compound & system & functional & height of O relative to the top atomic plane of the clean surface [Å] & minimum O–Si interatomic distance [Å] & minimum O–Mo interatomic distance [Å] & distance from O to its nearest O neighbor in the adlayer [Å] & partial charge on O from Bader analysis [e] \\
\hline
Si-terminated hexagonal MoSi2(10-11) with subsurface interstitial O & the most weakly bound atom of an adsorbed layer of 5.6 O atoms/nm² (4 per cell), with the others left on the surface, most stable site up to 2.15 Å deep & rev-vdW-DF2 & -1.21 & 1.78 & 2.17 & 2.59 & -1.53 \\